Q: What does DFT-HSE06 give for Zn at the Ga position (4-fold site) in Ga4AlN3P2 (C2) (site fraction 1/12)?
A: The calculated widest gap near the Fermi level is 1.496 eV, the calculated gap between filled and empty levels is 0.582 eV, the net spin moment of the cell is 1 μB and the largest spin moment on one atom is 0.280 μB.

Q: What does DFT-r2SCAN give for the (110) surface of Ba4Bi2S (C2/m) (8.9 Å film)?
A: The surface energy is 0.4 J/m2.

Q: What does BEEF-vdW give for a neutral Ga-on-Ir antisite in BaIrGa6 (P4/mmm) (32-atom cell)?
A: The density of states within about 0.4 eV of the Fermi level is 0.350 states/eV per atom.

Task: estimate the DFT-HSE06 result for a neutral Ti monovacancy in Mg2TiO4 (Pbam) (28-atom supercell).
Answer: calculated widest gap near the Fermi level 1.474 eV, calculated gap between filled and empty levels 0.778 eV, net spin moment of the cell 4 μB and largest spin moment on one atom 0.709 μB

Task: estimate the DFT-HSE06 result for a neutral Br vacancy in KHBr2 (P63/mmc) (32-atom cell, from the pure elements).
Answer: formation energy 3.4 eV

Q: What does DFT-PBEsol give for Ni12AgSn3 (P4/mmm)?
A: The lattice constant a is 3.671 Å and the lattice constant c is 14.62 Å.

Task: estimate the DD-r2SCANH result for a neutral N vacancy (site 1 of 8) in ScGa5Al2N8 (Cm) (32-atom cell) (remark: doubtful).
Answer: calculated widest gap near the Fermi level 1.572 eV

Task: estimate the DFT-PBEsol result for a (10-10)-oriented surface of C14 Laves phase ScTc2 (P63/mmc) (thickness t = 4.5 Å).
Answer: work function 3.8 eV

Task: estimate the DFT-r2SCAN result for a (100)-oriented surface of CaRhCoP2 (I-4m2) (thickness t = 7.8 Å) (remark: doubtful: it includes the strain energy of another functional's geometry).
Answer: surface energy 1.3 J/m2

Q: What does DFT-PBEsol give for Na2Fe2OSe2 (I4/mmm)?
A: The lowest optical phonon at the zone centre (negative if imaginary) is -54.81 cm⁻¹.

Task: estimate the r2SCAN+rVV10 result for a neutral Ta vacancy in Ta4CoAl (P4/mcc) (24-atom cell).
Answer: density of states within about 0.4 eV of the Fermi level 0.798 states/eV per atom

Task: estimate the DFT (LDA) result for As at the N position (next to 6 Ta) in Ta2MoN3 (P-6m2) (site fraction 1/12).
Answer: density of states within about 0.4 eV of the Fermi level 0.325 states/eV per atom